DFT results

MgO, rhenium replacing magnesium, overall spin moment 1 μB when the defect charge is +4, 2 μB when it is +3 | HISS (remark: an unsure charge correction; such values missed their lab check) | emission width at 0 K (electron capture at charge +4) 0.76 eV
aqueous cleavage of the Ti-N bond of Ti(OOH)(OH)2-NHTi(OH)3 (a cluster model of titanium nitride in peroxide) by H2O2 (keeping its O-O bond), 3 additional explicit water molecules, 1 M etchant, pathway in which the metal first binds the incoming group | PBE0-D3(BJ)/SMD//B3LYP-D4 (remark: this method missed its lab check; includes the metal's uptake of water; the metal may hold too few waters; forms with a further bridge, which can be much lower, were left out) | Gibbs energy of the product complex relative to the separated reactants (25 °C) -91.3 kJ/mol
C on O's site with added H near the interface of amorphous Al2O3 on β-Ga2O3(-201), β-Ga2O3, 0.8 Å from interface 1 | HISS (remark: one site in one model; a metastable level in HSE06; the passivant doesn't stay bonded at the defect; the defect moves or rebonds away from this site; includes a wider rearrangement of the stack; an unsure charge correction; the same calculation in HSE06 missed its lab check) | transition level above valence band of β-Ga2O3 (+6/+5) 1.79 eV
reactant complex of the gas-phase reaction Hf(CH3O)(MeCp)2(CH3) + Si(O)(OSiH3)2 → Hf(OSi(OSiH3)2(cyclo[C(CH3)CHCHCHCH]))(CH3O)(MeCp)(CH3), singlet; second reactant: a molecular model of a silanone, which is an Si=O; surface modeled: silica | ωB97X-D3(BJ) | entropy at 298 K and 1 bar relative to the separated reactants -196.4 J/(mol K) | total Hirshfeld charge on the first reactant's atoms 0.06 e
clean rutile GeO2(110), ordered monolayer of the phosphonic acid C8H19O3P (R-PO(OH)2 → RPO3H* + H*, R = octyl, H* on a surface anion), packing density 2.8 molecules/nm², 1 per supercell | r2SCAN+rVV10 on rev-vdW-DF2 geometries (remark: this kind of calculation missed its lab check; sensitive to the slab's thickness; such changes were mostly too negative) | change in work function on coating (the step in the vacuum level, with no band bending) -2.43 eV
interstitial N near the interface of SiO2 on Si3N4, 5.9 Å into the amorphous Si3N4 from interface 1, bonded to 3 Si at charge +1, bonded to 3 Si at charge -1 | HSE06 hybrid DFT (remark: one site in one model; the glass itself may hold the carrier; the defect moves or rebonds away from this site; this method missed its lab check) | transition level above valence band of amorphous Si3N4 (+1/0) 0.77 eV | transition level below conduction band of amorphous Si3N4 (+1/0) 3.67 eV | transition level above valence band of amorphous SiO2 (+1/0) 3.18 eV | transition level below conduction band of amorphous SiO2 (+1/0) 4.29 eV
β-Si3N4(0001) with 6.0 NH2 and 6.0 NH per nm², band of the wag of NH2 bonded to Hf and Si (the lower in wavenumber of 2 such; one mode per cell) at the reacting site before the step N-HfCl(NH2)2* + NH3 → N-Hf(NH2)3* + HCl (earlier: HfCl4 binds at N-H and loses Cl as HCl, then NH3 replaces the grafted group's Cl with NH2, releasing HCl (twice)), 1.5 nm² cell | r2SCAN+rVV10 (remark: not checked against measurements) | infrared intensity (per cell, field normal to the surface) 6.0 km/mol
bare monoclinic HfO2(001), surface Hf atom (bonded to 5 O, and to N of the adsorbate; 0.8 Å below the adsorbate-free surface's top heavy atom) beside reacted SiH(NMe2)3 (split into C4H13N2Si (on Hf and O) and C2H6N (on Hf)), coverage 0.95 per nm² | r2SCAN ΔSCF on r2SCAN+rVV10 geometries (remark: its lab check passed, but had no case like this; the surface is metastable, as it has a lower form; its calibration, in a metal, may not carry over; other products may be lower; less sure for a transition metal in a compound) | core-level Hf 4f7/2 binding energy (from the vacuum level of the adsorbate-free surface, calibrated to one measured line) 21.91 eV
rutile (TiO2), nickel replacing titanium, charge -2, spin 1, about D2h symmetry, nucleus: Ti with 6 O at 1.87 to 2.00 Å, 3.54 Å from the atom with the most spin, mean of 4 alike | HSE06 hybrid DFT (remark: not checked against measurements) | quadrupole coupling eQVzz/h of ⁴⁷Ti -24.0 MHz | field-gradient asymmetry η 0.47
monoclinic ZrO2 (space group No. 14), interstitial oxygen, overall spin moment 0 μB when the defect charge is +2, 1 μB when it is +1 | r2SCAN meta-GGA (remark: one charge is never the lowest (negative U); such values missed their lab check) | effective phonon energy (charge +2, along the +2/+1 configuration coordinate) 48 meV | relaxation energy (charge +1, from the geometry of charge +2) 3.33 eV | Huang Rhys factor (charge +1, from the geometry of charge +2) 100 | effective phonon energy (charge +1, along the +2/+1 configuration coordinate) 30 meV
interstitial oxygen near the interface between amorphous Al2O3 and the underlying amorphous InGaZnO4, interface 2, 6.0 Å deep in a-InGaZnO4, charge +2 bonded to 2 O, charge -2 bonded to 1 Ga + 3 In + 1 Zn | HISS (remark: one site in one model; a metastable level in HSE06; the glass itself may hold the carrier; the defect moves or rebonds away from this site; the same calculation in HSE06 missed its lab check) | transition level above valence band of amorphous InGaZnO4 (0/-1) 2.88 eV
single silicon atom adsorbed on a suspended InSe monolayer | dielectric-dependent range-separated hybrid r2SCAN (remark: such values missed their lab check) | transition level above valence band (+2/+1) 0.82 eV | transition level below conduction band (+2/+1) 2.36 eV | transition level relative to the vacuum level (+2/+1) -6.12 eV
amorphous In-Zn oxide (In:Zn = 2:1), O atom (bonded to 4 Zn; 2.98 Å from the defect) at an O vacancy with one H 4.4 Å away (charge -1; as H on metal; the missing O was bonded to 2 In and 2 Zn; the metals nearest to the vacant site are In at 1.8 Å, In at 2.0 Å, Zn at 2.2 Å, Zn at 3.2 Å and In at 3.5 Å) | LAK on r2SCAN geometries (remark: such values missed their lab check; a learned potential made the glass; the structure isn't a minimum in HSE06; it may ionize in a larger cell; metals trap two of the electrons, and in HSE06 such forms are almost never as stable as charge +1) | quadrupole coupling C_Q of ¹⁷O -1.12 MHz
AlH(CH3)2 adsorbed on I-precovered (6.4 nm⁻²) Al-terminated Al3Ti(110), cell cross-section 1.4 nm^2 | rev-vdW-DF2 (remark: the surface itself rearranges; the layer rearranges into a lower form than its reference; an adsorbed state may be short-lived; the layer has a lower arrangement that the search missed) | net Bader charge on the adsorbate -0.07 e | work function change on adsorption -0.06 eV | highest harmonic wavenumber of the adsorbate 3039 cm-1
cyclo[C(CH)CCCHCH]* → CHC(C)CHCHC* on the Al-terminated (10-11) slab of Ni2Al3 | rev-vdW-DF2 (remark: not checked against measurements) | reaction energy (each species adsorbed separately) 0.49 eV
aqueous-phase oxidation of Ga(OH)2(H2O)-PH2 (a model cluster for GaP) with H2O2 at the Ga-P bond, 1 M etchant, +6 explicit H2O, multi-step oxidation | ωB97M-V/SMD//B3LYP-D4 (remark: this method missed its lab check; the change with temperature is unreliable; probably too high, as this functional overestimates saddles with a long O-O bond; the metal has fewer neighbors than in many solids, so may react far more easily than its film; the metal may hold too few waters; ωB97M-V's barriers on metals are below measured ones) | Gibbs energy barrier at 80 °C (largest rise from the reactants or any minimum reached first) 104.6 kJ/mol | log10 of the Eyring rate per bond in s⁻¹ (80 °C, 1 mol/L of etchant) -2.6